Simulation summary

## rhombohedral InAlO₃ (space group R3c)
PW91 results
volume per atom: 10.6 Å³/atom

## monoclinic Al₄Ga₂P₃Sb₃ (space group Pm)
PET-OMat-S (machine-learned potential) results
volume per atom: 25.2 Å³/atom